First-principles data

r2SCAN+rVV10 gives InPSr (space group Pnma, No. 62) a first-neighbor distance r(In–P) of 2.57 Å and a first-neighbor distance r(Sr–P) of 3.08 Å.

r2SCAN+U gives MnHfTiO6 (space group P42nm) a mean Bader charge on manganese atoms of 2.07 e, a mean Bader charge on hafnium atoms of 2.74 e, a mean Bader charge on titanium atoms of 2.42 e and a mean Bader charge on oxygen atoms of -1.20 e.

r2SCAN+U gives Cu$_{2}$F$_{9}$Fe (space group P$\bar{3}$m1, No. 164) a calculated VBM–CBM gap of 1.57 eV.

r2SCAN predicts that EuO$_{6}$SrTiZr (space group F$\bar{4}$3m, No. 216) has a ratio of absorption cross-section to particle volume for a small sphere suspended in water at wavelengths of 400 to 700 nm of 0.92 μm²/μm³ and a ratio of absorption cross-section to particle volume for a small sphere suspended in water at wavelengths of 700 to 1350 nm of 3.0 μm²/μm³.

r2SCAN predicts that La2Pd4SnSb3 (space group P-4m2) has a Sb 5p electron count per atom (filled states) of 3.5 and a Sb 5p-band center vs. E$_{F}$ (occupied states) of -3.50 eV.

r2SCAN + spin-orbit coupling gives BiGaO$_{6}$Sr$_{2}$ (space group I4/m, No. 87) a spin-splitting energy ΔE (VB) of 0.00 meV, a spin-splitting parameter α of the valence band of 0.00 eV Å, a conduction-electron spin splitting of 0.00 meV and a conduction band spin splitting parameter α$_{c}$ of 0.00 eV Å.

r2SCAN predicts that MgIrBi (space group F-43m) has an interband imaginary permittivity ε″ at 3 eV of 9.2 and an interband imaginary permittivity ε″ at 5 eV of 4.8.

r2SCAN+U gives Cs3CrO4 (space group C2) an electron m* at 5° relative to the c axis of 6.2 m₀, an effective mass of electrons along the crystallographic b axis of 9.8 m₀ and a m$_{n}$* at 5° to the bc-plane normal of 27 m₀.

r2SCAN gives CaRh$_{6}$Sn$_{6}$ (space group Immm, No. 71) a modulus of rigidity of 80.0 GPa, a Young's modulus of 203 GPa, a Poisson ratio (ν) of 0.27, a mass density of 9.52 g/cm3, a K of 145 GPa and a universal anisotropy index A^U of 0.26.

r2SCAN predicts that Rh$_{3}$Y$_{4}$ (space group R$\bar{3}$m, No. 166) has a ⟨V$_{Bader}$⟩(Y) of 16.6 Å^3 and a ⟨V$_{Bader}$⟩(Rh) of 30.4 Å^3.

r2SCAN gives AgAl$_{4}$La (space group C2/m, No. 12) an interband imaginary permittivity ε″ at 3 eV of 16 and an interband imaginary permittivity ε″ at 5 eV of 5.7.

r2SCAN shifted to the HSE06 gap gives AuCd$_{2}$O$_{6}$Pu (space group C2/m, No. 12) a refractive index in the long-wavelength limit of 2.10, a high-frequency dielectric constant ε$_{∞}$ of 4.41, a refractive index at 589 nm of 2.16, a double refraction at long wavelengths of 0.323, an optical anisotropy Δn (589 nm) of 0.345 and an Abbe number of 23.